Computed values

Task: estimate the r2SCAN+D4 result for Zn4Cd4S4Se3Te in Pm.
Answer: mean atomic volume 24.4 Å³/atom

Q: What does WC give for tantalum diphosphide (TaP2) in I4/mmm, No. 139?
A: The electronic density of states near the Fermi level (within about 0.4 eV) is 0.374 states/eV per atom.

Q: What does PW91 give for a (010)-oriented surface of Si3Ge2Sn in Imm2, No. 44 (H-capped slab of thickness 8.1 Å) (remark: doubtful: it includes the strain energy of another functional's geometry)?
A: The surface energy referenced to the bulk and molecular H2 is 0.222 J m-2.

Task: estimate the DFT-PBE result for a neutral Sc monovacancy in B1 scandium phosphide (32-atom simulation cell).
Answer: average outward movement of the atoms coordinating the defect site 0.013 angstrom and maximum host-atom displacement Δr_max 0.028 angstrom